Calculated properties

When the MoSi2(110) surface step SiCl2N(CH3)2(a) → SiClN(CH3)2(a) + Cl(a) (tetragonal phase, Mo/Si-terminated) is calculated with harmonic transition-state theory on r2SCAN+rVV10//rev-vdW-DF2 (remark: the same calculation in rev-vdW-DF2 missed its lab check on barriers; no saddle was found on the path), the base-10 logarithm of the forward reaction rate constant in s⁻¹ at 200 °C is 11.7, the base-10 logarithm of the forward reaction rate constant in s⁻¹ at 300 °C is 12.4, the base-10 logarithm of the forward reaction rate constant in s⁻¹ at 400 °C is 12.8 and the log10 of the reverse rate constant in s⁻¹ at 300 °C, per site at unit coverages is 9.1. We ran harmonic transition-state theory on optB88-vdW//rev-vdW-DF2 on CH3CHCH* dissociating to CH2CHCH* + H* on Al/Cu-terminated η2-CuAl(001) (b < c < a) (remark: the same calculation in rev-vdW-DF2 missed its lab check on barriers) and found that its base-10 logarithm of the forward reaction rate constant in s⁻¹ at 200 °C is 2.2, its base-10 logarithm of the forward reaction rate constant in s⁻¹ at 300 °C is 3.9, its base-10 logarithm of the forward reaction rate constant in s⁻¹ at 400 °C is 5.2 and its log10 of the reverse rate constant in s⁻¹ at 300 °C, per site at unit coverages is 2.3. When the reaction SiHCl3* → SiCl3* + H* on Si-terminated NbSi2(10-12) precovered with 3.9 N(CH3)2 per nm² (surface cell area 1.53 nm²) is calculated with harmonic transition-state theory on optB88-vdW//rev-vdW-DF2 (remark: the same calculation in rev-vdW-DF2 missed its lab check on clean surfaces' barriers; the surface itself rearranges; the barrier may be too low, as DFT didn't follow the whole path; may be too fast, as any rise to the separated fragments isn't counted), the base-10 logarithm of the forward reaction rate constant in s⁻¹ at 200 °C is 4.2, the base-10 logarithm of the forward reaction rate constant in s⁻¹ at 300 °C is 5.6, the base-10 logarithm of the forward reaction rate constant in s⁻¹ at 400 °C is 6.7 and the log10 of the reactive sticking probability at 300 °C, assuming no blocking by the layer is -5.9. We ran harmonic transition-state theory on rev-vdW-DF2 on the reaction Rh(C2H4)2(Cp)* → Rh(C2H4)2* + (Cp)* on Rh(211) precovered with 7.9 O per nm² (surface cell area 1.78 nm²) (remark: this method missed its lab check on clean surfaces' barriers; the layer rearranges into a higher form than its reference, and a lower one may exist; an adsorbate's ring lies on the surface, and has nearly left its metal; an adsorbed state may be short-lived; only an estimate, as no saddle converged; may be too fast, as any rise to the separated fragments isn't counted) and found that its base-10 logarithm of the forward reaction rate constant in s⁻¹ at 200 °C is 13.0, its base-10 logarithm of the forward reaction rate constant in s⁻¹ at 300 °C is 13.1 and its base-10 logarithm of the forward reaction rate constant in s⁻¹ at 400 °C is 13.1. When HCOOH* → CHOH* + O* on Mo(110), 1.1 C6H5CH3 per nm² precoverage (surface cell area 1.75 nm²) is calculated with harmonic transition-state theory on RPBE//rev-vdW-DF2, the base-10 logarithm of the forward reaction rate constant in s⁻¹ at 200 °C is 7.7, the base-10 logarithm of the forward reaction rate constant in s⁻¹ at 300 °C is 8.7, the base-10 logarithm of the forward reaction rate constant in s⁻¹ at 400 °C is 9.4 and the log10 of the reverse rate constant in s⁻¹ at 300 °C, per site at unit coverages is -2.1. We ran harmonic transition-state theory on r2SCAN+rVV10//rev-vdW-DF2 on H abstraction from the dmbd ligand, Ru(dmbd)(CO)3* → Ru(CH3C(CH)C(CH2)CH3)(CO)3* + H*, on CO-covered Ru(0001) (3.8 nm⁻²) (1.59 nm² cell, dmbd: 2,3-dimethylbutadiene) (remark: the same calculation in rev-vdW-DF2 missed its lab check on clean surfaces' barriers; a ligand is bound by another atom than usual; an adsorbed state may be short-lived; may be too fast, as any rise to the separated fragments isn't counted) and found that its base-10 logarithm of the forward reaction rate constant in s⁻¹ at 200 °C is 10.6, its base-10 logarithm of the forward reaction rate constant in s⁻¹ at 300 °C is 11.1 and its base-10 logarithm of the forward reaction rate constant in s⁻¹ at 400 °C is 11.4. When the surface step AlH(N(CH3)3)* → H* + Al(N(CH3)3)* on Al-terminated NiAl (100) is calculated with harmonic transition-state theory on r2SCAN+rVV10//rev-vdW-DF2 (remark: the same calculation in rev-vdW-DF2 missed its lab check on barriers), the base-10 logarithm of the forward reaction rate constant in s⁻¹ at 200 °C is 9.3, the base-10 logarithm of the forward reaction rate constant in s⁻¹ at 300 °C is 10.0, the base-10 logarithm of the forward reaction rate constant in s⁻¹ at 400 °C is 10.5 and the log10 of the reverse rate constant in s⁻¹ at 300 °C, per site at unit coverages is 6.7. When the reaction (MeCp)* → cyclo[C(CH2)CHCHCHCH]* + H* on Hf/N-terminated HfN(100) is calculated with harmonic transition-state theory on rev-vdW-DF2 (remark: this method missed its lab check on barriers), the base-10 logarithm of the forward reaction rate constant in s⁻¹ at 200 °C is 2.0, the base-10 logarithm of the forward reaction rate constant in s⁻¹ at 300 °C is 3.8, the base-10 logarithm of the forward reaction rate constant in s⁻¹ at 400 °C is 5.0 and the log10 of the reverse rate constant in s⁻¹ at 300 °C, per site at unit coverages is 0.1. When the reaction Si2H6* → 2 SiH3* on Si-terminated IrSi(011) (axes b < a < c) precovered with 2.5 CH2CHCH2 per nm² (surface cell area 1.57 nm²) is calculated with harmonic transition-state theory on r2SCAN+rVV10//rev-vdW-DF2 (remark: the same calculation in rev-vdW-DF2 missed its lab check on clean surfaces' barriers; it may split as it lands; the path may rise further; only an estimate, as no saddle converged), the base-10 logarithm of the forward reaction rate constant in s⁻¹ at 200 °C is 9.4, the base-10 logarithm of the forward reaction rate constant in s⁻¹ at 300 °C is 9.6 and the base-10 logarithm of the forward reaction rate constant in s⁻¹ at 400 °C is 9.8. When the dissociation of adsorbed CF3C(O)O into adsorbed CF3CO and O on Ir(100) is calculated with harmonic transition-state theory on optB88-vdW//rev-vdW-DF2 (remark: the same calculation in rev-vdW-DF2 missed its lab check on barriers), the base-10 logarithm of the forward reaction rate constant in s⁻¹ at 200 °C is 7.1, the base-10 logarithm of the forward reaction rate constant in s⁻¹ at 300 °C is 8.0, the base-10 logarithm of the forward reaction rate constant in s⁻¹ at 400 °C is 8.7 and the log10 of the reverse rate constant in s⁻¹ at 300 °C, per site at unit coverages is 6.8. When CH3NH* → CH3* + NH* on aluminum-terminated D0₂₃-phase ZrAl3(110) is calculated with harmonic transition-state theory on rev-vdW-DF2 (remark: this method missed its lab check on barriers), the base-10 logarithm of the forward reaction rate constant in s⁻¹ at 200 °C is -7.4, the base-10 logarithm of the forward reaction rate constant in s⁻¹ at 300 °C is -3.6, the base-10 logarithm of the forward reaction rate constant in s⁻¹ at 400 °C is -1.0 and the log10 of the reverse rate constant in s⁻¹ at 300 °C, per site at unit coverages is -7.3. We ran harmonic transition-state theory on r2SCAN+rVV10//rev-vdW-DF2 on the reaction Ni(iPr-amd)2* + H* → Ni(iPr-amd)* + HiPr-amd* on Ni/Si-terminated NiSi(111) precovered with 2.6 H per nm² (1.54 nm² cell, HiPr-amd: N,N'-diisopropylacetamidine, iPr-amd: N,N'-diisopropylacetamidinate) (remark: the same calculation in rev-vdW-DF2 missed its lab check on clean surfaces' barriers; the layer rearranges into a higher form than its reference, and a lower one may exist; a lower path may have been missed; may be too fast, as any rise to the separated fragments isn't counted) and found that its log10 of the forward rate constant in s⁻¹ at 200 °C, per site at unit coverages is 5.3, its log10 of the forward rate constant in s⁻¹ at 300 °C, per site at unit coverages is 6.6 and its log10 of the forward rate constant in s⁻¹ at 400 °C, per site at unit coverages is 7.5. We ran harmonic transition-state theory on RPBE//rev-vdW-DF2 on the dissociation of adsorbed CHCC to adsorbed CH and C2 on N-terminated ε-TaN(10-11) and found that its base-10 logarithm of the forward reaction rate constant in s⁻¹ at 200 °C is -1.7, its base-10 logarithm of the forward reaction rate constant in s⁻¹ at 300 °C is 0.7, its base-10 logarithm of the forward reaction rate constant in s⁻¹ at 400 °C is 2.4 and its log10 of the reverse rate constant in s⁻¹ at 300 °C, per site at unit coverages is -5.0. When the elementary step CH3CHCH3* → CH3CHCH2* + H* on the Al/Cu-terminated θ-CuAl2(101) surface is calculated with harmonic transition-state theory on rev-vdW-DF2 (remark: this method missed its lab check on barriers), the base-10 logarithm of the forward reaction rate constant in s⁻¹ at 200 °C is -0.7, the base-10 logarithm of the forward reaction rate constant in s⁻¹ at 300 °C is 1.7, the base-10 logarithm of the forward reaction rate constant in s⁻¹ at 400 °C is 3.4 and the log10 of the reverse rate constant in s⁻¹ at 300 °C, per site at unit coverages is 7.0. We ran harmonic transition-state theory on rev-vdW-DF2 on the reaction Si2H6* + F* → SiH3SiH2* + HF* on Si-terminated TaSi2(10-12) precovered with 15.7 F per nm² (1.53 nm² cell) (remark: this method missed its lab check on clean surfaces' barriers; the surface itself rearranges; the layer rearranges into a lower form than its reference; it may split as it lands; the layer rearranges into a higher form than its reference, and a lower one may exist; the layer has a lower arrangement that the search missed; the search may have missed a lower arrangement of the layer; may include a further rebuilding of the surface) and found that its log10 of the forward rate constant in s⁻¹ at 200 °C, per site at unit coverages is -16.7, its log10 of the forward rate constant in s⁻¹ at 300 °C, per site at unit coverages is -11.5 and its log10 of the forward rate constant in s⁻¹ at 400 °C, per site at unit coverages is -7.8. When the loss of one H atom from adsorbed CH3C(CH)N to the Co/Si-terminated CoSi2(110) surface, leaving CH2C(CH)N* and H* is calculated with harmonic transition-state theory on r2SCAN+rVV10//rev-vdW-DF2 (remark: the same calculation in rev-vdW-DF2 missed its lab check on barriers), the base-10 logarithm of the forward reaction rate constant in s⁻¹ at 200 °C is 3.3, the base-10 logarithm of the forward reaction rate constant in s⁻¹ at 300 °C is 4.9, the base-10 logarithm of the forward reaction rate constant in s⁻¹ at 400 °C is 6.1 and the log10 of the reverse rate constant in s⁻¹ at 300 °C, per site at unit coverages is 3.0. When the reaction CH3CH(CH)NC(CH3)NCH(CH2)CH3* + O* → CH3CH(CH)NC(CH3)NCH(CH)CH3* + OH* on the Co(0001) surface is calculated with harmonic transition-state theory on RPBE//rev-vdW-DF2 (remark: the barrier may be far too high, as the path may not begin at the reactant's lowest pose), the log10 of the forward rate constant in s⁻¹ at 200 °C, per site at unit coverages is 1.6, the log10 of the forward rate constant in s⁻¹ at 300 °C, per site at unit coverages is 3.6, the log10 of the forward rate constant in s⁻¹ at 400 °C, per site at unit coverages is 5.1 and the log10 of the reverse rate constant in s⁻¹ at 300 °C, per site at unit coverages is 3.7. We ran harmonic transition-state theory on RPBE//rev-vdW-DF2 on hfac* + H2O2* → Hhfac* + OOH* on Cu(111) (Hhfac: hexafluoroacetylacetone (enol), hfac: hexafluoroacetylacetonate) (remark: a lower minimum lies just before the saddle) and found that its log10 of the forward rate constant in s⁻¹ at 200 °C, per site at unit coverages is 10.9, its log10 of the forward rate constant in s⁻¹ at 300 °C, per site at unit coverages is 10.8 and its log10 of the forward rate constant in s⁻¹ at 400 °C, per site at unit coverages is 10.7. We ran harmonic transition-state theory on r2SCAN+rVV10//rev-vdW-DF2 on the reaction AlH2(iPr-amd)* → AlH2* + iPr-amd* on Al-terminated Ni2Al3(10-11) (iPr-amd: N,N'-diisopropylacetamidinate) (remark: the same calculation in rev-vdW-DF2 missed its lab check on barriers) and found that its base-10 logarithm of the forward reaction rate constant in s⁻¹ at 200 °C is 2.0, its base-10 logarithm of the forward reaction rate constant in s⁻¹ at 300 °C is 4.0, its base-10 logarithm of the forward reaction rate constant in s⁻¹ at 400 °C is 5.4, its log10 of the reverse rate constant in s⁻¹ at 300 °C, per site at unit coverages is -1.0 and its log₁₀ of the surface reaction probability per collision from the gas phase at 300 °C is 0.0. When the reaction Ni(iPr-dad)* + O* → Ni* + CH3CH(CH3)NCH(O)CHNCH(CH3)CH3* on Ni(111) (iPr-dad: 1,4-diisopropyl-1,4-diazabutadiene) is calculated with harmonic transition-state theory on RPBE//rev-vdW-DF2 (remark: the saddle is only one stage's, and another may be higher; DFT didn't follow the whole path), the log10 of the forward rate constant in s⁻¹ at 200 °C, per site at unit coverages is -7.1, the log10 of the forward rate constant in s⁻¹ at 300 °C, per site at unit coverages is -3.5, the log10 of the forward rate constant in s⁻¹ at 400 °C, per site at unit coverages is -1.0 and the log10 of the reverse rate constant in s⁻¹ at 300 °C, per site at unit coverages is 9.6. When the reaction W(CH3)6* + O* → W(CH2)(CH3)5* + OH* on the W(110) surface is calculated with harmonic transition-state theory on rev-vdW-DF2 (remark: this method missed its lab check on barriers), the log10 of the forward rate constant in s⁻¹ at 200 °C, per site at unit coverages is 1.0, the log10 of the forward rate constant in s⁻¹ at 300 °C, per site at unit coverages is 2.9, the log10 of the forward rate constant in s⁻¹ at 400 °C, per site at unit coverages is 4.2 and the log10 of the reverse rate constant in s⁻¹ at 300 °C, per site at unit coverages is -12.2. When the reaction TaCl5* → TaCl4* + Cl* on Al-terminated Al3Ta(110) precovered with 3.6 CH3CH(CH2)CH3 per nm² (surface cell area 1.4 nm²) is calculated with harmonic transition-state theory on r2SCAN+rVV10//rev-vdW-DF2 (remark: the same calculation in rev-vdW-DF2 missed its lab check on clean surfaces' barriers; the layer rearranges into a higher form than its reference, and a lower one may exist; may be too fast, as any rise to the separated fragments isn't counted), the base-10 logarithm of the forward reaction rate constant in s⁻¹ at 200 °C is 9.5, the base-10 logarithm of the forward reaction rate constant in s⁻¹ at 300 °C is 10.1, the base-10 logarithm of the forward reaction rate constant in s⁻¹ at 400 °C is 10.4 and the log10 of the reactive sticking probability at 300 °C, assuming no blocking by the layer is -3.2. We ran harmonic transition-state theory on rev-vdW-DF2 on the reaction SiBr2I2* → SiBr2I* + I* on Si-terminated ZrSi2(021) (axes c < a < b) (remark: this method missed its lab check on barriers) and found that its base-10 logarithm of the forward reaction rate constant in s⁻¹ at 200 °C is 12.4, its base-10 logarithm of the forward reaction rate constant in s⁻¹ at 300 °C is 12.4, its base-10 logarithm of the forward reaction rate constant in s⁻¹ at 400 °C is 12.4, its log10 of the reverse rate constant in s⁻¹ at 300 °C, per site at unit coverages is -3.5 and its log₁₀ of the surface reaction probability per collision from the gas phase at 300 °C is 0.0. When SiHCl3* dissociation into SiCl3* and H* on Si-terminated Mo3Si(110) with 14.8 preadsorbed F atoms per nm² (surface cell area 1.35 nm²) is calculated with harmonic transition-state theory on r2SCAN+rVV10//rev-vdW-DF2 (remark: the same calculation in rev-vdW-DF2 missed its lab check on clean surfaces' barriers; the surface itself rearranges; the layer rearranges into a lower form than its reference; the layer has a lower arrangement that the search missed; counts from the reactant's rearranged layer; the top may be too high, as its layer is in a higher form than the reactant's; may include a further rebuilding of the surface; the barrier may be too low, as DFT didn't follow the whole path), the base-10 logarithm of the forward reaction rate constant in s⁻¹ at 200 °C is -0.6, the base-10 logarithm of the forward reaction rate constant in s⁻¹ at 300 °C is 1.5 and the base-10 logarithm of the forward reaction rate constant in s⁻¹ at 400 °C is 3.0.